According to PBEsol + harmonic transition-state theory on rescaled r²SCAN geometries and vibrations, S diffusing interstitially in Mo3 Si1 (Pm-3n) (remark: not checked against measurements; most of the impurity would be trapped at vacancies, so a measured diffusivity would be lower) has a log10 of the diffusivity in m²/s (100 °C) of -10.6, a log10 of the diffusivity in m²/s (400 °C) of -8.8, a log10 of the diffusivity in m²/s (800 °C) of -8.0, an activation energy of diffusion (Arrhenius slope at 400 °C) of 0.30 eV and a log10 of the diffusion prefactor D0 in m²/s (400 °C) of -6.6.
According to HISS, Na incorporated on the Ga sublattice in β-Ga₂O₃ (6-coordinate Ga site, mean Ga–O bond length 2.00 Å, spin-only moments 0 μB (charge 0) and 1 μB (charge -1)) (remark: a lower electronic state was found; from an extrapolated curve; such values missed their lab check) has a relaxation energy (charge -1, from the geometry of charge 0) of 5.09 eV.
According to RPBE on rescaled r²SCAN geometries, a free-standing 5 nm thick (111) film of Au (Fm-3m) (21 atomic layers, 300 K, current along [10-1]) (remark: not checked against measurements) has a ballistic conductance per width of 56.4 G₀/nm, a ballistic conductance per cross-sectional area of 0.859 ×10¹⁵ S/m², a ratio to the bulk's ballistic conductance per area of 0.984 and a ratio to the bulk's conductivity (at the same constant relaxation time) of 0.947.
According to r²SCAN+rVV10, the band of the antisymmetric Al-N stretch of NH bonded to three Al (one mode per cell) at the reacting site before the step N-H* + MoO2Cl2 → N-MoO2Cl* + HCl on AlN(10-10), with one NH2 on each top Al and one H on each top N (0.9 nm² cell) (remark: not checked against measurements; less sure, as it couples to atoms that were held) has an infrared intensity (per cell, field normal to the surface) of 0.4 km/mol.
According to r²SCAN, a Ga atom (bonded to 4 O; 2.97 Å from the defect) at interstitial H (charge -1; as a hydroxyl; nearest metals Ga at 2.4 Å, In at 2.5 Å, Ga at 2.7 Å, Zn at 2.7 Å and In at 2.7 Å) in amorphous In-Ga-Zn-O (In:Ga:Zn = 2:1:1) (remark: not checked against measurements; a learned potential made the glass; metals trap two of the electrons, and in HSE06 such forms are almost never as stable as charge +1; includes a lasting rearrangement of the glass; without the cell's charged background, about 0.2 eV higher per unit of positive charge; with the core hole its sign may differ) has an initial-state Ga 1s binding-energy shift (relative to its element's mean in the defect-free film) of 0.05 eV and an initial-state Ga 1s binding-energy shift (relative to the same atom without the defect) of -0.07 eV.
According to r²SCAN-D4//ωB97X-D3(BJ), the reactant complex of the gas-phase abstraction Rh(C2H4)2(acac) + O → Rh(CH3C(O)CHC(CH2)O)(C2H4)2 + OH (triplet; acac: acetylacetonate) (remark: not checked against measurements) has an enthalpy at 298 K relative to the separated reactants of -145.7 kJ/mol.
At the rev-vdW-DF2 level, MoO₂Br₂* dissociation into MoOBr₂* and O* on the Si-terminated (112) surface of tetragonal MoSi₂ with 19.4 preadsorbed Mo atoms per nm² (simulation cell of 1.24 nm² in the surface plane) (remark: this method missed its lab check on clean surfaces' barriers; the surface itself rearranges; an adsorbed state may be short-lived; it may split as it lands; the barrier may be far too high, as the path may not begin at the reactant's lowest pose) shows an activation barrier from the adsorbed reactant of 1.10 eV.
According to HSE06 ΔSCF on r²SCAN+rVV10 geometries, an N atom (bonded to 3 H, and to Si of the surface; donating 2 H bonds to Cl) of intact adsorbed NH3 on Si₀.₅Ge₀.₅(100)-(2×1) with the dangling bond of every dimer atom saturated by one Cl (coverage 0.82 × 10¹⁴ cm⁻²) (remark: not checked against measurements; one random arrangement of the alloy) has a core-level N 1s binding-energy shift (relative to N bonded to 3 H in gaseous NH3) of 0.14 eV.
At the HSE level, Mg incorporated on the Si sublattice paired with Sc incorporated on the Si sublattice in 4H-SiC (P6₃mc) (4H polytype, charge +1, spin 2, on the hexagonal site of Si and the quasi-cubic site of Si, about Cs symmetry, nucleus: C with 3 Si at 1.86 to 1.88 Å and 1 Sc at 2.16 Å, with the most spin) (remark: the ground state is unsure) shows an isotropic ¹³C hyperfine coupling a of 15.2 MHz, an axial ¹³C hyperfine coupling b (A∥ = a + 2b) of 13.9 MHz, a net spin on the atom (in its Voronoi cell) of 0.586 electrons, a net s spin on the atom (in its PAW sphere) of 0.019 electrons and a net p spin on the atom (in its PAW sphere) of 0.312 electrons.
According to HSE06 on r²SCAN geometries, a Zn atom (bonded to 4 O at 1.93 to 2.05 Å) in a-Ga-Zn-O (cation ratio Ga:Zn = 2:1) (melt-quench model no. 4, without defects) (remark: such values missed their lab check; a learned potential made the glass) has a quadrupole coupling C_Q of ⁶⁷Zn of 17.6 MHz.
According to rev-vdW-DF2, the band of the antisymmetric C-H stretch of CH3 bonded to Si (6 modes per cell) at the reacting site before the step O-SiMe3* + Sn(NMe2)4 → O-Sn(NMe2)3* + SiMe3(NMe2) (earlier: SiMe3(NMe2) binds at O-H and loses NMe2 as HNMe2) on α-cristobalite SiO₂(101) surface with 4.9 single silanol groups per nm² (lateral cell size 1.6 nm²) (remark: not checked against measurements) has an infrared intensity (per cell, field normal to the surface) of 14 km/mol.
At the HSE06 on r²SCAN geometries level, an In atom (bonded to 5 O; 3.27 Å from the defect) at an O vacancy with one H 2.7 Å away (charge -1; as H on metal; the missing O was bonded to 1 In and 3 Zn; the metals nearest to the vacant site are In at 1.4 Å, Zn at 2.2 Å, Zn at 2.4 Å, Zn at 3.0 Å and In at 3.2 Å) in InGaZnO₄ in the amorphous state (remark: such values missed their lab check, which had only other elements; a learned potential made the glass; metals trap two of the electrons, and in HSE06 such forms are almost never as stable as charge +1; includes a lasting rearrangement of the glass) shows a quadrupole coupling C_Q of ¹¹⁵In of -200 MHz.
According to r²SCAN, an O atom (bonded to 4 In; 2.55 Å from the defect) at interstitial H (charge -1; as H on metal; nearest metals In at 1.7 Å, In at 2.2 Å, In at 2.6 Å, In at 2.8 Å and In at 2.9 Å) in amorphous In2O3 (remark: such values missed their lab check; a learned potential made the glass; usually not the lowest form at this charge) has a quadrupole coupling C_Q of ¹⁷O of -1.60 MHz and a field-gradient asymmetry η of 0.30.
At the r²SCAN ΔSCF on HSE06 geometries level, an Al atom (bonded to 4 N at 1.87 to 1.93 Å; 2.0 Å from the defect's centre; 3.1 Å into the Al0.25Ga0.75N from the interface at the N face (000-1) of Al0.25Ga0.75N) at interstitial H (charge +1; 5.1 Å into the Al0.25Ga0.75N from the interface at the N face (000-1) of Al0.25Ga0.75N) in a stack of Si3N4 on the polar faces of Al0.25Ga0.75N (remark: atoms' shifts narrowly missed their lab check; one small model of the interface; the frozen core made Al's shifts 12% off in test molecules) shows a core-level Al 2p binding-energy shift (relative to the same atom without the defect) of 0.42 eV.
At the PBEsol ΔSCF on r²SCAN+rVV10 geometries level, a C atom (bonded to H and 2 C; C-C 1.38 to 1.42 Å) of intact adsorbed HfCp(NMe2)3 on bare β-Si3N4(0001) (coverage 0.67 per nm²) (remark: its lab check passed, but had no case like this; the surface is metastable, as it has a lower form; partly dissociated, with a bond stretched by over 18%; at best metastable, as a reacted form is lower; less sure, as electrons probably drifted into a level that the hole pulls down) shows a core-level C 1s binding energy (from the vacuum level of the adsorbate-free surface, calibrated to one measured line) of 290.42 eV.
At the r²SCAN level, a Ga atom (bonded to 4 O; 2.58 Å from the defect) at an O vacancy (charge +2; the missing O was bonded to 1 In and 2 Ga; nearest metals In at 1.9 Å, Ga at 2.5 Å, Ga at 2.6 Å, Ga at 3.0 Å and Ga at 3.3 Å) in amorphous In-Ga-Zn-O (In:Ga:Zn = 2:3:1) (remark: not checked against measurements; a learned potential made the glass; without the cell's charged background, about 0.2 eV higher per unit of positive charge; with the core hole its sign may differ) shows an initial-state Ga 1s binding-energy shift (relative to its element's mean in the defect-free film) of -0.07 eV and an initial-state Ga 1s binding-energy shift (relative to the same atom without the defect) of 0.03 eV.